First-principles data

* SnSeS (space group Imma, orthorhombic), (110) slab, 5.3 Å thick: revPBE+D3(BJ) ionization potential (IP) 5.44 eV
* TiS3 (space group P2_1/m, monoclinic), freestanding sheet, 1 layer thick: rVV10 ionization potential (IP) 5.54 eV
* AgHf2N3 (space group R-3m, rhombohedral), (11-20) slab, 8.2 Å thick: GGA-PBEsol ionization potential (IP) 4.25 eV
* SrS, (110)-cut slab, ~8 Å thick, outermost Sr replaced by Ca: GGA-PBEsol ionization potential (IP) 4.66 eV
* ordered W0.5Mo0.5Se1.5Te0.5, freestanding sheet: DFT-LDA (remark: doubtful) ionization potential (IP) 5.41 eV
* GeSi2C2Sn (space group Cm), (010) surface, 6.9 Å film: GGA-PBEsol ionization potential (IP) 4.81 eV
* CuCl, (110) film, about 9 Å thick, with Br for the outermost Cl: GGA-PBEsol ionization potential (IP) 5.12 eV
* ordered Sn0.25Si0.75 (space group P2/m, monoclinic), (100) slab, 17.1 Å thick hydrogen-passivated film: r2SCAN meta-GGA ionization potential (IP) 4.46 eV
* BaHgO2 (space group R-3m, rhombohedral), (11-20) slab, 8.4 Å thick: PBE0@PBE ionization potential (IP) 5.88 eV
* delafossite AgInO2 (space group R-3m, rhombohedral), (11-20) slab, 6.6 Å thick: GGA-PBEsol ionization potential (IP) 5.22 eV
* MgZn5O6 (space group P31m, trigonal), (10-10) slab, 14.6 Å thick: GGA-PBEsol ionization potential (IP) 6.27 eV
* ordered Mg0.5Zn0.5Se (space group R3m, rhombohedral), (11-20) slab, 10.2 Å thick: PBEsol+D3(BJ) ionization potential (IP) 5.89 eV